First-principles data

| compound | symmetry | system | functional | resistivity at 300 K [μΩ cm] |
|---|---|---|---|---|
| cubic NbW | Pm-3m, #221 | periodic 1/1 multilayer | DFT-r2SCAN | 4.7 |